Simulation summary

Within r2SCAN, V_Ga near the interface of Al2SiO5 with the (0001) face of GaN (6.1 Å deep in GaN from interface 1, the Ga-polar (0001) face of GaN in contact with Al2SiO5, 4-fold N coordinated) (remark: one site in one model; the same calculation in HSE06 missed its lab check) is found to have a transition level above valence band of GaN (0/-1) of 0.98 eV, a transition level above valence band of GaN (-1/-2) of 1.37 eV and a transition level above valence band of GaN (-2/-3) of 1.78 eV. Within r2SCAN, C on Ga's site with added H near the interface of Al2O3 on GaN(0001) (3.3 Å deep in GaN, interface 1, Ga-face (0001) GaN/Al2O3) (remark: one site in one model; the passivant doesn't stay bonded at the defect; includes a wider rearrangement of the stack; involves a charge at which the stack's own anions bond to each other; the same calculation in HSE06 missed its lab check) is found to have a transition level above valence band of GaN (+4/+2) of 0.18 eV. the nitrogen-vacancy–fluorine complex near the interface of Si3N4-capped polar GaN (Si3N4/GaN interface #2 (N-polar, (000-1)), 1.4 Å on the amorphous Si3N4 side) was studied in HSE06 (remark: one site in one model; this method missed its lab check), where its transition level above valence band of GaN (+2/0) equals 1.83 eV. an N vacancy with added H near the interface of SiO2 on the polar faces of GaN (1.3 Å into the GaN from interface 1, the Ga face, (0001), of GaN against SiO2) was studied in HISS (remark: one site in one model; includes a wider rearrangement of the stack; its depth differs with its charge; the same calculation in HSE06 missed its lab check), where its transition level above valence band of GaN (+2/0) equals 2.48 eV.